PBEsol + a Boltzmann-Landauer line model predicts that a polycrystalline hcp Ru interconnect line with no liner (AR = 2 (depth/width), T = 295 K, fully diffuse walls (p = 0), grain size equal to line width) (remark: not checked against measurements; some of the line model's inputs missed their lab checks; the grain boundaries' resistance may not be converged) has a line resistance (8 nm trench width) of 1520 Ω/μm, a line resistance (10 nm trench width) of 838 Ω/μm, a line resistance (15 nm trench width) of 292 Ω/μm, a line resistance (20 nm trench width) of 142 Ω/μm and a line resistance (50 nm trench width) of 16.2 Ω/μm.
r2SCAN + a Boltzmann-Landauer line model gives a polycrystalline L12 Al3Sc interconnect line with no liner (AR = 2 (depth/width), T = 295 K, fully diffuse walls (p = 0), grain size equal to line width) (remark: not checked against measurements; some of the line model's inputs missed their lab checks; the grain boundaries' resistance may depend on the cell) a line resistance (8 nm trench width) of 3220 Ω/μm, a line resistance (10 nm trench width) of 1710 Ω/μm, a line resistance (15 nm trench width) of 551 Ω/μm, a line resistance (20 nm trench width) of 251 Ω/μm and a line resistance (50 nm trench width) of 23.2 Ω/μm.
PBEsol + a Boltzmann-Landauer line model gives a polycrystalline MnP-type NiSi interconnect line with no liner (AR = 2 (depth/width), T = 295 K, fully diffuse walls (p = 0), grain size equal to line width) (remark: not checked against measurements; some of the line model's inputs missed their lab checks; the grain boundaries' resistance may not be converged; the grain boundaries' resistance may depend on the cell) a line resistance (8 nm trench width) of 3600 Ω/μm, a line resistance (10 nm trench width) of 1930 Ω/μm, a line resistance (15 nm trench width) of 633 Ω/μm, a line resistance (20 nm trench width) of 293 Ω/μm and a line resistance (50 nm trench width) of 28.9 Ω/μm.
LAK + a Boltzmann-Landauer line model predicts that a polycrystalline C11b WSi2 interconnect line with a 0.5 nm nonconducting liner (trench twice as deep as wide, 295 K, diffuse walls, grains as long as the conductor is wide) (remark: not checked against measurements; some of the line model's inputs missed their lab checks; the grain boundaries' resistance may depend on the cell; the grain boundaries' resistance may not be converged; another form of a grain boundary would change it) has a line resistance (8 nm trench width) of 30900 Ω/μm, a line resistance (10 nm trench width) of 15000 Ω/μm, a line resistance (15 nm trench width) of 4200 Ω/μm, a line resistance (20 nm trench width) of 1740 Ω/μm and a line resistance (50 nm trench width) of 117 Ω/μm.
PBEsol + a Boltzmann-Landauer line model predicts that a polycrystalline bcc Mo interconnect line with a 1 nm nonconducting liner (trench twice as deep as wide, 295 K, diffuse walls, grain length a third of the conductor's width) (remark: not checked against measurements; some of the line model's inputs missed their lab checks; the grain boundaries' resistance may not be converged) has a line resistance (12 nm trench width) of 1570 Ω/μm.
PBEsol + a Boltzmann-Landauer line model gives a polycrystalline fluorite CoSi2 interconnect line with a 1 nm nonconducting liner (trench twice as deep as wide, 295 K, diffuse walls, grain length three times the conductor's width) (remark: not checked against measurements; some of the line model's inputs missed their lab checks; the grain boundaries' resistance may not be converged; a grain boundary is taken without spin, though a magnetic state lies lower; the grain boundaries' resistance may depend on the cell) a line resistance (12 nm trench width) of 983 Ω/μm.
LAK + a Boltzmann-Landauer line model gives a polycrystalline fcc Al BEOL interconnect line with a 0.5 nm non-conducting liner (AR = 2 (depth/width), T = 295 K, fully diffuse walls (p = 0), grain size equal to line width) (remark: not checked against measurements; some of the line model's inputs missed their lab checks) a line resistance (8 nm trench width) of 1230 Ω/μm, a line resistance (10 nm trench width) of 621 Ω/μm, a line resistance (15 nm trench width) of 189 Ω/μm, a line resistance (20 nm trench width) of 84.2 Ω/μm and a line resistance (50 nm trench width) of 7.68 Ω/μm.
r2SCAN + a Boltzmann-Landauer line model gives a polycrystalline bcc W interconnect line with no liner (AR = 2 (depth/width), T = 295 K, fully diffuse walls (p = 0), grain size equal to line width) (remark: not checked against measurements; some of the line model's inputs missed their lab checks) a line resistance (8 nm trench width) of 2510 Ω/μm, a line resistance (10 nm trench width) of 1330 Ω/μm, a line resistance (15 nm trench width) of 430 Ω/μm, a line resistance (20 nm trench width) of 197 Ω/μm and a line resistance (50 nm trench width) of 18.3 Ω/μm.
PBEsol with spin–orbit coupling + a Boltzmann-Landauer line model predicts that a polycrystalline CsCl-type IrAl interconnect line with no liner (AR = 2 (depth/width), T = 295 K, fully diffuse walls (p = 0), grain size equal to line width) (remark: not checked against measurements; some of the line model's inputs missed their lab checks; the functionals differ widely on the bulk resistivity; the grain boundaries' resistance may not be converged) has a line resistance (8 nm trench width) of 10600 Ω/μm, a line resistance (10 nm trench width) of 5500 Ω/μm, a line resistance (15 nm trench width) of 1680 Ω/μm, a line resistance (20 nm trench width) of 728 Ω/μm and a line resistance (50 nm trench width) of 52.8 Ω/μm.
LAK + a Boltzmann-Landauer line model gives a polycrystalline fluorite NiSi2 interconnect line with a 1 nm nonconducting liner (trench twice as deep as wide, 295 K, diffuse walls, grain length a third of the conductor's width) (remark: not checked against measurements; some of the line model's inputs missed their lab checks; the grain boundaries' resistance may not be converged) a line resistance (12 nm trench width) of 6790 Ω/μm.
LAK + a Boltzmann-Landauer line model predicts that a polycrystalline C54 TiSi2 interconnect line with a 1 nm nonconducting liner (trench twice as deep as wide, 295 K, diffuse walls, grain length a third of the conductor's width) (remark: not checked against measurements; some of the line model's inputs missed their lab checks) has a line resistance (12 nm trench width) of 3470 Ω/μm.
LAK + a Boltzmann-Landauer line model gives a polycrystalline fcc Rh BEOL interconnect line with a 2 nm non-conducting liner (AR = 2 (depth/width), T = 295 K, fully diffuse walls (p = 0), grain size equal to line width) (remark: not checked against measurements; some of the line model's inputs missed their lab checks; the functionals differ widely on the bulk resistivity) a line resistance (10 nm trench width) of 1500 Ω/μm, a line resistance (15 nm trench width) of 374 Ω/μm, a line resistance (20 nm trench width) of 161 Ω/μm and a line resistance (50 nm trench width) of 16.0 Ω/μm.